DFT results

PBEsol ΔSCF on r2SCAN+rVV10 geometries run on bare α-Al2O3(0001), surface Al atom (bonded to 3 O, and to N of the adsorbate; 0.3 Å above the adsorbate-free surface's top heavy atom) beside reacted SiH3(NEt2) (split into C4H12NSi (on Al and O) and H (on Al)), coverage 0.73 per nm² (remark: its lab check passed, but had no case like this; its calibration, in a metal, may not carry over; other products may be lower) finished: core-level Al 2p3/2 binding energy (from the vacuum level of the adsorbate-free surface, calibrated to one measured line) = 78.04 eV
PBEsol ΔSCF on r2SCAN+rVV10 geometries run on clean NiAl(110), surface Al atom (bonded to 6 Ni and 4 Al, and to Mg of the adsorbate; 0.1 Å below the adsorbate-free surface's top heavy atom) beside intact adsorbed MgCp2, θ = 1.08 nm⁻² (remark: its lab check passed, but had no case like this; partly dissociated, with a bond stretched by over 18%; its calibration, in a metal, may not carry over) finished: core-level Al 2p3/2 binding energy (from the Fermi level, calibrated to one measured line) = 72.38 eV